Computed values

DFT-r2SCAN predicts that Cr2FeRhN in Pmm2 has a B0 of 170 GPa.

DFT-r2SCAN predicts that Ag2Ba4In in #166 has a B0 of 19 GPa.

DFT-r2SCAN gives AuTaZn2 in #123 a B0 of 154 GPa.

DFT-r2SCAN predicts that AgCu4Pd5 in #123 has a B0 of 163 GPa.

DFT-r2SCAN predicts that S2Sc5 in #15 has a B0 of 76 GPa.

DFT-r2SCAN gives Ca2GeNi3Sn in #51 a B0 of 77 GPa.

r2SCAN+rVV10 gives Ba6Se5S in C2/m a B0 of 42 GPa.

DFT-r2SCAN gives Sc4MgRh2Cu in R-3m a B0 of 104 GPa.

DFT-r2SCAN gives Al2O9Sr3Ta in #164 a B0 of 180 GPa.

r2SCAN+rVV10 gives BrCl in #63 a B0 of 13 GPa.

r2SCAN+rVV10 predicts that LaSTe2 in #63 has a B0 of 48 GPa.

DFT-r2SCAN gives GaMgPtTi in #216 a B0 of 132 GPa.

r2SCAN+rVV10 gives As2Se2Te in #160 a B0 of 40 GPa.

DFT-r2SCAN gives GaNiZn in #131 a B0 of 119 GPa.

DFT-r2SCAN predicts that GaInMg3O6 in #160 has a B0 of 150 GPa.

DFT-r2SCAN gives In12Mn in #204 a B0 of 43 GPa.